When Y4Si7 (C2/m) is calculated with r²SCAN, the NN Si–Si separation is 2.33 angstrom and the nearest-neighbour Y–Si distance is 2.94 angstrom. When Pd₂PtAl (#69) is calculated with r²SCAN, the nearest-neighbour Pd–Al distance is 2.51 angstrom and the nearest-neighbour Pt–Al distance is 2.51 angstrom. When Tl₃Bi₂TiTe₆ (#12) is calculated with r2SCAN+rVV10, the nearest-neighbour Ti–Te distance is 2.88 angstrom, the nearest-neighbour Bi–Te distance is 3.12 angstrom and the nearest-neighbour Tl–Te distance is 3.34 angstrom. When LaMgSn (P4/nmm) is calculated with r²SCAN, the nearest-neighbour Mg–Sn distance is 2.97 angstrom and the nearest-neighbour La–Sn distance is 3.38 angstrom. We ran r2SCAN+U on NiAlCrO4 (P4122) and found that its nearest-neighbour Al–O distance is 1.78 angstrom, its nearest-neighbour Cr–O distance is 1.98 angstrom and its nearest-neighbour Ni–O distance is 2.05 angstrom. When La₆MgCo₂ (#12) is calculated with r²SCAN, the nearest-neighbour La–Co distance is 2.31 angstrom and the nearest-neighbour La–Mg distance is 3.45 angstrom. When Fe₁₂Cu₂Al₃₇ (#8) is calculated with r²SCAN, the nearest-neighbour Fe–Al distance is 2.34 angstrom and the nearest-neighbour Cu–Al distance is 2.37 angstrom. We ran r²SCAN on Zr4GaPN2 (P-6m2) and found that its nearest-neighbour Zr–N distance is 2.28 angstrom, its nearest-neighbour Zr–P distance is 2.63 angstrom and its nearest-neighbour Zr–Ga distance is 2.93 angstrom. When ScCo₃Zn₉ (#12) is calculated with r²SCAN, the nearest-neighbour Co–Zn distance is 2.44 angstrom and the nearest-neighbour Sc–Zn distance is 2.91 angstrom. We ran r²SCAN on NbW2Si6 (C222) and found that its NN Si–Si separation is 2.53 angstrom, its nearest-neighbour W–Si distance is 2.55 angstrom and its nearest-neighbour Nb–Si distance is 2.58 angstrom. We ran r2SCAN+rVV10 on C₁₆H₁₂Mn₃N₂O₁₆ (#2) and found that its nearest-neighbour H–O distance is 0.98 angstrom, its nearest-neighbour H–C distance is 1.08 angstrom, its nearest-neighbour C–O distance is 1.25 angstrom, its nearest-neighbour N–C distance is 1.33 angstrom, its NN C–C separation is 1.39 angstrom and its nearest-neighbour Mn–O distance is 2.10 angstrom. When CsTlPdBr₄ (#47) is calculated with r2SCAN+rVV10, the nearest-neighbour Pd–Br distance is 2.46 angstrom, the nearest-neighbour Tl–Br distance is 3.41 angstrom and the nearest-neighbour Cs–Br distance is 3.61 angstrom.